Computed values

formula  space group  system  method  remark  result
amorphous Si36N22C28H54 (SiCN:H, [H] = 39 at.%)  -  reaction Si-H + H2 → Si-H + H2 of one molecule with one Si-H bond, reaction at Si having 1 Si–H, 1 Si–N and 2 Si–C bonds, cleaving a representative 1.49 Å bond to H that is coordinated to 1 Si  r2SCAN+rVV10  the glass is a bond-switching model; other bonds change too  zero-point correction to the transition-state energy (relative to the free gas and the empty glass) 0.08 eV
one Ru atom on a free-standing 1H-MoTe2 sheet with an O impurity on one Te site of the upper surface  -  adatom site after deposition from below  r2SCAN+rVV10  this method missed its lab check  height above the sheet's mid-plane -2.84 Å
gaseous NbO2(OH)  -  name: hydroxodioxoniobium  ωB97X-D3(BJ)  -  zero-point energy 0.512 eV; lowest harmonic wavenumber 152 cm-1; highest harmonic wavenumber 3950 cm-1
a-HfO2 with a surface OH coverage of 6.7 per nm²  -  reaction O-H* + HfCp(NMe2)3 → O-Hf(C5H5)(NMe2)2* + HNMe2 (HfCp(NMe2)3 = (cyclopentadienyl)tris(dimethylamido)hafnium) at a full inhibitor layer of butylamine (bound by BuNH2 + OH* → C4H10N* + H2O; 4.2 per nm²), less one molecule per cell,, slab cell with a surface area of 1.19 nm²  rev-vdW-DF2//r2SCAN+rVV10  not checked against measurements; a surface atom is drawn up, over an unknown barrier; one patch of a glass that a learned potential made; the separated products may be too high  reaction energy (from the separated reactants to the separated products) -0.05 eV
cubic SrTiO3  Pm-3m  Sb on Ti's site, with the pure elements as reservoirs  r2SCAN with HSE06 band edges  not checked against measurements  formation energy with Fermi level in mid gap 4.86 eV; most stable charge with Fermi level in mid gap 1 e
the aqueous reaction HF + Ge(OH)3(NH2) → NH3 + GeF(OH)3  -  undissociated molecules at 1 mol/L in pure water, no explicit solvent  r2SCAN-D4/SMD//B3LYP-D4  checked against only a few measurements; the continuum hydrates HF too weakly  Gibbs energy of reaction at 25 °C -49.9 kJ/mol
Ga1 P1  F-43m  substitutional S on the P sublattice at an anti-phase boundary on (110), after a lateral shift from the ideal structure, charge state +1  HSE06 on r2SCAN geometries (VASP)  not checked against measurements  segregation energy (on the site nearest the fault plane, negative if bound) 0.554 eV; segregation energy (on the lowest site near the fault, negative if bound) -0.059 eV
pristine Ru(0001)  -  bis(ethylcyclopentadienyl)ruthenium adsorbed on a full inhibitor layer of trimethoxy(propyl)silane (bound by Si(nPr)(OMe)3 → SiC6H15O3* + ½ H2; 1.9 per nm²), 1.57 nm² surface unit cell, gas-phase pressure of 10 Pa  transition-state theory on r2SCAN+rVV10  not checked against measurements; with estimated vibrations  log10 of the equilibrium fractional coverage by the intact molecule, ignoring reactions (250 °C) -7.0
gas-phase dissociative electron attachment e⁻ + TaCl4(NHMe) → TaCl3(NHMe)⁻ + Cl  -  -  PBE0-D3(BJ)//ωB97X-D3(BJ)  not checked against measurements; a ground state's spin is unsure  thermochemical threshold energy at 0 K 2.73 eV
Al3 Ni2(01-11) slab  P-3m1  outer planes as cut: Ni/Al/Al/Ni at depths of 0.0/0.4/1.4/1.8 Å, axes: 4.0 × 4.0 × 4.9 Å  r2SCAN+rVV10//rev-vdW-DF2  not checked against measurements  work function 4.72 eV
SiCl3(ads) → SiCl2(ads) + Cl(ads) on the Ir(111) surface  -  -  harmonic transition-state theory on RPBE//rev-vdW-DF2  -  log10 of the forward rate constant in s⁻¹ (200 °C) 6.7; log10 of the forward rate constant in s⁻¹ (300 °C) 7.7; log10 of the forward rate constant in s⁻¹ (400 °C) 8.4; log10 of the backward rate constant in s⁻¹ (300 °C, per site at unit coverages) 5.8
an isolated pair of neutral Ti and Pt atoms  -  lowest electronic state found, spin-unrestricted  scalar-relativistic Hartree-Fock  unlike r2SCAN's  net number of unpaired spins (0.45 Å apart) 4
Pt2Mo-type VNi2  Immm  r2SCAN structure, axes a < b < c  LAK + Boltzmann transport with a constant mean free path  the same calculation in r2SCAN missed its lab check; a component's sign depends on the scattering that is assumed; so anisotropic that a polycrystal's value can lie far from the mean  ordinary weak-field Hall coefficient at 295 K (negative if electron-like) (field along a) 0.527 ×10⁻¹⁰ m³/C; ordinary weak-field Hall coefficient at 295 K (negative if electron-like) (field along b) -0.249 ×10⁻¹⁰ m³/C; ordinary weak-field Hall coefficient at 295 K (negative if electron-like) (field along c) 0.750 ×10⁻¹⁰ m³/C; ordinary weak-field Hall coefficient at 295 K (negative if electron-like) (averaged over directions) 0.342 ×10⁻¹⁰ m³/C
m-phase ZrO2 (P21/c), uncompensated V_O site fraction 3.12%  -  coherent with the polar phase's (111) plane at +2% biaxial strain, in its own energetically preferred orientation, Zr32O62 simulation cell  DFT-LDA  not checked against measurements  shortest edge of the pseudocubic cell 4.911 Å; middle edge of the pseudocubic cell 5.063 Å; longest edge of the pseudocubic cell 5.298 Å
non-crystalline InGaZnO4  -  O atom (of a hydroxyl; neighbours In at 2.19 Å (which has 6 O), In at 2.27 Å (5 O); H at 0.981 Å; 0.98 Å from the defect) at interstitial H (charge -1; as a hydroxyl; nearest metals Ga at 2.4 Å, In at 2.5 Å, In at 2.7 Å, In at 2.9 Å and In at 3.1 Å)  LAK on r2SCAN geometries  such values missed their lab check; a learned potential made the glass; metals trap two of the electrons, and in HSE06 such forms are almost never as stable as charge +1; includes a lasting rearrangement of the glass  quadrupole coupling C_Q of ¹⁷O -5.81 MHz; field-gradient asymmetry η 0.43
Mo1 Si2  I4/mmm  Re_Mo  PBEsol + defect scattering theory  not checked against measurements; only the initial slope, as a whole at.% may add far less; may not be converged with the cell's size  residual resistivity in the dilute limit (averaged over directions) 14.5 μΩ cm per at.%
polar Pca2₁ HfO2 with cation-site fractions of 3.12% Lu and 3.12% Nb  -  stress-free cell, one SQS of composition Hf30LuNbO64, uniform +P to -P reversal, polar ↔ spacer layers  r2SCAN meta-GGA  not checked against measurements  energy of the reversed state relative to the start, with the dopants left in place 0.3 meV per formula unit; spontaneous polarization (half the charge switched along c) 52.0 μC/cm²
one Zn atom on unsupported monolayer 1H-MoS2 with a 21.8° tilt boundary of pentagon-heptagon pairs, Mo-Mo bonded  -  -  HSE06+rVV10 on r2SCAN+rVV10 geometries  the same calculation in r2SCAN+rVV10 missed its lab check  binding energy (at its deepest site, against the free atom, positive if bound) 1.85 eV; energy relative to the free atom (at the transition state for passing through) -0.94 eV; energy relative to an adatom on the pristine sheet (at its deepest site) -1.64 eV; energy relative to an adatom on the pristine sheet (at the transition state for passing through) -0.73 eV
hydrogen atom transfer from adsorbed 1,3-cyclohexadiene to the Mo(110) surface to leave the adsorbed CH2CHCHCHCHCH ring  -  chd: 1,3-cyclohexadiene  harmonic transition-state theory on RPBE//rev-vdW-DF2  -  log10 of the forward rate constant in s⁻¹ (200 °C) 11.2; log10 of the forward rate constant in s⁻¹ (300 °C) 11.5; log10 of the forward rate constant in s⁻¹ (400 °C) 11.8; log10 of the backward rate constant in s⁻¹ (300 °C, per site at unit coverages) 5.9; log10 of the reaction probability per collision from the gas (300 °C) 0.0
gaseous AgCl(CO)  -  name: carbonylchlorosilver  PBE0-D3(BJ)//ωB97X-D3(BJ)  not checked against measurements  vertical ionization energy 9.92 eV; adiabatic ionization energy 9.84 eV; vertical electron affinity 0.63 eV; adiabatic electron affinity 1.01 eV; anion vertical detachment energy 1.64 eV
splitting of chemisorbed CH3CH2CH3 into adsorbed CH3CH2CH2 and a hydrogen adatom on Al-terminated Al3Ta(110)  -  -  rev-vdW-DF2  this method missed its lab check  activation barrier from the adsorbed reactant 1.63 eV; energy of the transition state relative to the gas-phase reactant 1.34 eV
single W atom on freestanding 1H-MoTe2 monolayer with an Te divacancy formed by removing the top and bottom Te atoms of one column  -  -  RPBE on r2SCAN+rVV10 geometries  not checked against measurements; the top is a crossing of two electronic states; leaving the opening costs more  barrier to pass through the sheet from where it lands 0.90 eV
the reaction CH2CCHC* + O* → CHCCHC* + OH* on Rh(111)  -  -  optB88-vdW//rev-vdW-DF2  the same calculation in rev-vdW-DF2 missed its lab check  activation barrier from the separately adsorbed reactants 1.59 eV
zinc-blende InP  F-43m  P on In's site, in its lowest form at each charge  r2SCAN meta-GGA  -  lowest principal value of the elastic dipole (positive if it expands the crystal) (charge +1, Fermi level at the valence band top) -6.3 eV; middle principal value of the elastic dipole (positive if it expands the crystal) (charge +1, Fermi level at the valence band top) -6.3 eV; highest principal value of the elastic dipole (positive if it expands the crystal) (charge +1, Fermi level at the valence band top) 0.3 eV
w-AlN  -  W_i, 1 × 10²⁰ neutral defects per cubic centimeter  HSE06 (partly with r2SCAN force constants) + T-matrix and Boltzmann transport  the same calculation in r2SCAN missed its lab check; from a small supercell, whose images affect the defect strongly  lattice thermal conductivity at 300 K (perpendicular to c) 78.7 W/(m K); lattice thermal conductivity at 300 K (along c) 86.3 W/(m K)
cubic Y2O3  Ia-3  vacancy of Y next to interstitial H, in its lowest form at each charge  HSE06 hybrid DFT  not checked against measurements  relaxation volume (charge -2, Fermi level at the valence band top) 7.4 Å³; relaxation volume (charge -2, Fermi level at the conduction band bottom) -1.9 Å³; slope of the formation energy with tensile biaxial strain in the (001) plane (charge -2, Fermi level at the valence band top, minimum over orientations) -105 meV/%; slope of the formation energy with tensile biaxial strain in the (001) plane (charge -2, Fermi level at the valence band top, maximum over orientations) -38 meV/%; slope of the formation energy with tensile strain under uniaxial stress along [110] (charge -2, Fermi level at the valence band top, minimum over orientations) -52 meV/%; slope of the formation energy with tensile strain under uniaxial stress along [110] (charge -2, Fermi level at the valence band top, maximum over orientations) 21 meV/%
gaseous V(NMe2)4⁺  -  singlet, cation of: tetrakis(dimethylamido)vanadium  ωB97X-D3(BJ)  -  zero-point energy 9.047 eV
the aqueous cleavage of the Si-Ge bond of SiH(GeH3)2-GeH3 (a cluster model of SiGe) by water  -  3 further explicit waters, in pure water, associative path  PBE0-D3(BJ)/SMD//B3LYP-D4  this method missed its lab check; the change with temperature is unreliable; ωB97M-V's barriers for Ge and SiGe are far above those from measured etch rates  log10 of the Eyring rate per bond in s⁻¹ (80 °C, in pure water) -6.2; log10 of the Eyring rate per bond in s⁻¹ (160 °C, in pure water) -4.1
single Na adatom on a freestanding 1T-SnS2 monolayer  -  -  r2SCAN+rVV10  depends on the cell's size; not checked against measurements  formation energy when neutral (from bcc Na) -1.37 eV
alpha-quartz SiO2  P3221  Au on Si's site, charge -2, spin 1/2, about C1 symmetry, nucleus: O with 1 Si at 1.56 Å and 1 Au at 2.22 Å, 2.22 Å from the atom with the most spin  HSE06 hybrid DFT  -  isotropic ¹⁷O hyperfine coupling a -83.8 MHz; axial ¹⁷O hyperfine coupling b (A∥ = a + 2b) -25.0 MHz; net spin on the atom (in its Voronoi cell) 0.150 electrons; net s spin on the atom (in its PAW sphere) 0.011 electrons; net p spin on the atom (in its PAW sphere) 0.130 electrons
NiAl  Pm-3m  Mo on Ni's site at the antiphase boundary on (110), with a shift of 1/2[1-11], after sliding sideways from the ideal structure  RPBE on r2SCAN geometries  not checked against measurements  segregation energy (on the site nearest the fault plane, negative if bound) -0.009 eV
an adlayer of NO on Al-terminated θ-CuAl2(001)  -  1.46 nm² cell  optB88-vdW//rev-vdW-DF2  not checked against measurements; at best metastable in rev-vdW-DF2  mean adsorption energy per adsorbate (negative if bound) (0.7 per nm²) -3.49 eV